formula, symmetry, system, method, remark, result
(101) surface of α-cristobalite SiO2 with a single-silanol density of 4.9 nm⁻², -, "Hf atom (in C12H34HfN4; bonded to 4 N, and to O of the surface) of reacted Hf(NEtMe)4 (turned into C12H34HfN4 (with H2 from the slab, on O)), 0.61 nm⁻² coverage", r²SCAN on r²SCAN+rVV10 geometries, other products may be lower, "Hf Bader charge (ground state) 2.42 e; final-state Bader charge of Hf, including the core-hole charge 2.45 e; adsorbate's uptake of Bader electrons in response to core ionisation (overstates the charge transfer) 0.20"
"thermal ALD of Rh on Rh(111) from Rh(Me-amd)(CO)2, then HI, then H2", -, "doses: 10 Pa for 2 s then 100 Pa for 10 s then 100 Pa for 10 s, with 5 s purges, Me-amd: N,N'-dimethylacetamidinate", a mean-field microkinetic model on rev-vdW-DF2 (worse than guessing on published processes), "this model missed its lab check; the model has no sink for the precursor's carbon, so any that stays limits growth; no growth of Rh; that may be false, as this functional puts deposition too far uphill", net number of Rh atoms deposited per unit area per cycle at 100 °C 0.00 atoms/nm²; net number of Rh atoms deposited per unit area per cycle at 200 °C 0.018 atoms/nm²
amorphous InGaZnO4 quenched at 270 K/ps, -, "Zn atom (bonded to 4 O; to 5 O without the defect; 3.89 Å from the defect) at an O vacancy (charge +2; the missing O was bonded to 1 In, 1 Ga and 1 Zn; nearest metals Zn at 1.7 Å, In at 2.1 Å, Ga at 2.9 Å, Zn at 3.2 Å and Zn at 3.5 Å)", HSE06 on r²SCAN geometries, such values missed their lab check; a learned potential made the glass; includes a lasting rearrangement of the glass, ⁶⁷Zn C_Q -21.4 MHz
"hydroxylated monoclinic HfO2(-111), with 2.3 terminal OH and 2.3 bridging OH per nm²", -, "reaction O-H* + Si(nPr)Cl3 → O-Si(nPr)Cl2* + HCl (first ligand exchange), 1.31 nm² cell", ωB97M-V//r²SCAN+rVV10, not checked against measurements, "reaction energy after desorption of the gaseous product, relative to the separated reactants -1.13 eV; E(separated products, best site found) − E(separated reactants) -1.23 eV; reaction energy to the adsorbed product state, referenced to the separated reactants, before desorption -1.75 eV; E_des (product) 0.62 eV"
"substrate-free Hf0.5Zr0.5O2 film with a thickness of 5 cation layers, cut parallel to the (111) plane of the polar Pca21 crystal", -, "both faces modified, each with 4 × (2 F replacing one O) per 45 Å² cell, Hf and Zr occupying alternate planes, polar along c", r²SCAN+rVV10, not checked against measurements, mean bond length of F bound to 2 cations (inside the film) 2.21 Å; mean Bader charge of F bound to 2 cations (inside the film) -0.79 e; mean bond length of F bound to 3 cations (inside the film) 2.30 Å; mean Bader charge of F bound to 3 cations (inside the film) -0.78 e
Mo (molybdenum), "Im-3m, #229", "carbon atoms inserted at random interstitial positions, 12.0 for every 100 atomic sites of the perfect crystal", DFT (PBEsol), -, "electronic density of states at the Fermi energy, N(E_F) 0.69 states/(eV atom)"
(0001) graphite surface, -, "one impact of a neutral 5 eV Ar atom, approach at 60° from perpendicular, extrapolated incoming path passing two first-layer C atoms at 1.62 and 0.99 Å, target temperature 0 K, depth increasing inward from the highest host atom", r²SCAN molecular dynamics, "the total energy wasn't well conserved; one trajectory, not a mean", slab kinetic energy at 1.3 fs 0.00 eV; slab kinetic energy at 15.6 fs 0.01 eV; slab kinetic energy at 28.6 fs 0.03 eV; slab kinetic energy at 41.6 fs 0.08 eV; slab kinetic energy at 57.2 fs 0.30 eV; slab kinetic energy at 72.8 fs 0.48 eV
CCCCC(ads) → CCCC(ads) + C(ads) on mixed-terminated (Co/Si) CoSi(100), -, -, harmonic transition-state theory on rev-vdW-DF2, "this method missed its lab check on barriers; the saddle has no imaginary mode on a rigid slab; the barrier may be too low, as DFT didn't follow the whole path", base-10 logarithm of the forward reaction rate constant in s⁻¹ at 200 °C -2.3; base-10 logarithm of the forward reaction rate constant in s⁻¹ at 300 °C 0.3; base-10 logarithm of the forward reaction rate constant in s⁻¹ at 400 °C 2.2
In solute at the Σ5(310)[001] STGB in fcc Cu, -, "most open Cu substitutional site, solute coverage 1/0.81 nm⁻²", DFT (r2SCAN), this method missed its lab check, energy of the segregated solute minus that of the solute on a substitutional site in bulk Cu -1.05 eV
Ru, P63/mmc, "solute Au on the (0001) surface, unreconstructed, with the B step (close-packed, with a triangular microfacet), on the vicinal (01-19) surface with terraces 10.5 Å wide on average, between A and B steps in turn, one Au per 8.1 Å of step, with Au as an adatom on the terrace, in an hcp hollow", DFT (PBEsol), -, z − z(unrelaxed terrace) 2.10 Å; minimum Au-Ru distance 2.66 Å
diffusion of the As interstitial or interstitialcy along the Σ5 (210)[001] symmetric tilt grain boundary in diamond-cubic Si, -, charge state q = 0, DFT (r2SCAN), not checked against measurements, "migration energy barrier in the [001] direction 0.92 eV; migration energy barrier in the [1-20] direction 1.69 eV; minimum migration barrier over directions, relative to the bulk value 0.76 eV; migration barrier in the easiest direction minus the bulk's, plus the segregation energy -1.01 eV"
amorphous In-Zn-O with In:Zn = 2:1, -, "In atom (bonded to 5 O at 2.10 to 2.28 Å), non-defective cell, melt-quench realization 2", LAK on r²SCAN geometries, "such values missed their lab check, which had only other elements; a learned potential made the glass", quadrupole coupling constant C_Q of ¹¹⁵In 299 MHz
Ir(211) with adsorbed CH3CH2C(O)CHCCHC, -, -, rev-vdW-DF2, this method missed its lab check, "formation energy taking CH4(g), H2O(g) and H2(g) as reference states 5.60 eV"